formula & case & theory & remark & ΔE$_{TS}$ relative to the clean surface (gas-phase reference for both) [eV] \\
\hline
reaction Ni(dmap)2* → Ni(CH3N(CH3)CH2C(CH3)O)(dmap)* + H* on Al/Ni-terminated NiAl(110) precovered with 1.2 dmap per nm² & 1.64 nm² cell, dmap: 1-dimethylamino-2-propoxide & r²SCAN+rVV10//rev-vdW-DF2 & the same calculation in rev-vdW-DF2 missed its lab check on clean surfaces' barriers; the layer has a lower arrangement that the search missed; the search may have missed a lower arrangement of the layer; the clean surface was searched harder than the layer & 0.61 \\
dissociation step *RhH(CO)$_4$ → *RhH(CO)$_3$ + *CO on H/Rh(111) with 9.9 H atoms per nm² already on the surface & 1.01 nm² cell & RPBE//rev-vdW-DF2 & the clean surface was searched harder than the layer; the top lies below the separated reactants or products & 0.17 \\